First-principles data

PBEsol predicts that Au2Nb3 (I4/mmm) (-2.4% biaxial strain in the (001) plane) has a density of states within about 0.2 eV of the Fermi level of 0.705 states/eV per atom, an energy relative to the unstrained cell of 18.06 meV/atom and a mean in-plane stress, positive in tension of -6.905 GPa.
r2SCAN+rVV10 gives awaruite (FeNi3) (-1% uniaxial strain along [110]) a density of states within about 0.2 eV of the Fermi level of 0.581 states/eV per atom, a mean Fermi velocity of 3.914 10⁵ m/s, a spin polarisation near the Fermi level of -55.66 %, a largest spin moment on one atom of 3.195 μB, an energy relative to the unstrained cell of 1.103 meV/atom and a uniaxial stress, positive in tension of -3.270 GPa. In the lab, unstrained FeNi3 (Pm-3m) shows an ordered moment of 3 μB (for Fe, ordered alloy, approximate value, neutron scattering).
MS-B86bl predicts that LaNi3Cu2 (P6/mmm) (+1.2% biaxial strain in the (0001) plane) has a density of states within about 0.2 eV of the Fermi level of 0.594 states/eV per atom.
N12 gives ZnMoNbTi (P4mm) (-3% uniaxial strain along [001], other dimensions held) a density of states within about 0.2 eV of the Fermi level of 0.807 states/eV per atom, a mean Fermi velocity of 2.959 10⁵ m/s, an energy relative to the unstrained cell of 11.28 meV/atom and a uniaxial stress, positive in tension of -7.062 GPa.
vdW-DF2 predicts that Al4Co3Ru (P4/mmm) has a density of states within about 0.2 eV of the Fermi level of 0.449 states/eV per atom.
optB88-vdW gives 3R-NbSe2 (+1% biaxial strain in the (0001) plane) a density of states within about 0.2 eV of the Fermi level of 1.041 states/eV per atom, a mean Fermi velocity of 2.109 10⁵ m/s, an energy relative to the unstrained cell of 2.757 meV/atom and a mean in-plane stress, positive in tension of 1.687 GPa.
LDA predicts that OsSi2 (Fm-3m) has a density of states within about 0.2 eV of the Fermi level of 0.650 states/eV per atom and a mean Fermi velocity of 6.241 10⁵ m/s.
r2SCAN+SOC predicts that Co3Ge (I4/mmm) has a density of states within about 0.2 eV of the Fermi level of 1.405 states/eV per atom, a largest spin moment on one atom of 1.624 μB and a largest orbital moment on one atom, in size of 0.073 μB.
PBEsol+SOC predicts that CePdSb (P63/mmc) has a density of states within about 0.2 eV of the Fermi level of 2.971 states/eV per atom, a largest spin moment on one atom of 0.787 μB and a largest orbital moment on one atom, in size of 0.659 μB. As measured, CePdSb (phase not stated) has an ordered moment of 0.9 μB (for Ce, low temperature).
r2SCAN+rVV10 gives SnAg2CuTe4 (I-42m) a density of states within about 0.2 eV of the Fermi level of 0.457 states/eV per atom.
PBEsol predicts that MgPtSi (P4/nmm) has a density of states within about 0.2 eV of the Fermi level of 0.534 states/eV per atom.
GFN1-xTB (tight binding) predicts that Ge7C (Amm2) (-0.8% biaxial strain in the (001) plane) has a density of states within about 0.2 eV of the Fermi level of 0.146 states/eV per atom, an energy relative to the unstrained cell of 0.972 meV/atom and a mean in-plane stress, positive in tension of -0.949 GPa.
HISS predicts that YLaCa2 (P4mm) has a density of states within about 0.2 eV of the Fermi level of 1.231 states/eV per atom and a mean Fermi velocity of 1.458 10⁵ m/s.
PBEsol gives AgPt3 (I4/mmm) a density of states within about 0.2 eV of the Fermi level of 1.294 states/eV per atom, a mean Fermi velocity of 2.850 10⁵ m/s, a Drude plasma energy (mean over directions) of 5.277 eV, a Drude plasma energy (in the basal plane) of 5.562 eV, a resistivity times mean free path, ρλ (mean over directions) of 7.173 10⁻¹⁶ Ω m² and a resistivity times mean free path, ρλ (in the basal plane) of 6.569 10⁻¹⁶ Ω m².
rSCAN gives Cu2TaScCa (I-4m2) a density of states within about 0.2 eV of the Fermi level of 1.268 states/eV per atom.
HSE12s gives WNb5 (C2/m) (on the lattice of WMo5) a density of states within about 0.2 eV of the Fermi level of 0.954 states/eV per atom.
r2SCAN+SOC gives Pt5Ag (P4/mmm) (on the lattice of AgAl5) a density of states within about 0.2 eV of the Fermi level of 1.239 states/eV per atom.
MGGAC gives MgNb2Ni3 (P4/mmm) (-0.8% biaxial strain in the (001) plane) a density of states within about 0.2 eV of the Fermi level of 0.649 states/eV per atom.
MS0 predicts that VW3C2Si2 (P3m1) has a density of states within about 0.2 eV of the Fermi level of 0.523 states/eV per atom.
HSE06 gives Ta2SiP (P4mm) a density of states within about 0.2 eV of the Fermi level of 0.380 states/eV per atom and a mean Fermi velocity of 5.663 10⁵ m/s.
HSEsol+SOC predicts that AgAl (Pmma) has a density of states within about 0.2 eV of the Fermi level of 0.140 states/eV per atom.
r²SCAN predicts that GaPd5P (P4/mmm) has a density of states within about 0.2 eV of the Fermi level of 0.120 states/eV per atom.
HSE06 predicts that Ti2WHfSi4 (Pm) has a density of states within about 0.2 eV of the Fermi level of 0.366 states/eV per atom.
r²SCAN predicts that Hf4CoAl (I422) has a density of states within about 0.2 eV of the Fermi level of 0.896 states/eV per atom, a shear modulus (Hill average) of 35.70 GPa, a Young's modulus (Hill average) of 98.00 GPa, an elastic constant C11 of 179.8 GPa, an elastic constant C12 of 118.7 GPa and an elastic constant C13 of 99.33 GPa.
LDA gives InZn2Nb3 (P4/mmm) (on the lattice of Hf3Zn2In) a density of states within about 0.2 eV of the Fermi level of 0.591 states/eV per atom.
SCAN+rVV10 gives PdNiMnSe6 (P312) (remark: not the ground state) a density of states within about 0.2 eV of the Fermi level of 0.292 states/eV per atom, a spin polarisation near the Fermi level of 39.16 % and a largest spin moment on one atom of 3.254 μB.
r2SCAN+SOC predicts that Ag2HgPbTe4 (I-42m) has a density of states within about 0.2 eV of the Fermi level of 0.207 states/eV per atom.
LDA predicts that MgSm3Y2 (P4/mmm) has a density of states within about 0.2 eV of the Fermi level of 6.690 states/eV per atom, a spin polarisation near the Fermi level of 79.95 % and a largest spin moment on one atom of 5.731 μB.
r²SCAN predicts that Au4MnHf (C2/m) (+3% shear strain between [010] and [100]) has a density of states within about 0.2 eV of the Fermi level of 0.320 states/eV per atom, a spin polarisation near the Fermi level of 20.09 %, a largest spin moment on one atom of 4.354 μB, an energy relative to the unstrained cell of 3.505 meV/atom and a shear stress of 2.089 GPa.
r²SCAN gives α-Al3Y (remark: doubtful) a density of states within about 0.2 eV of the Fermi level of 0.280 states/eV per atom.
MS2 gives HfTaS3Se (P3m1) a density of states within about 0.2 eV of the Fermi level of 0.403 states/eV per atom.
rev-vdW-DF2 gives Hf3S3Se2Te (P3m1) a density of states within about 0.2 eV of the Fermi level of 0.195 states/eV per atom.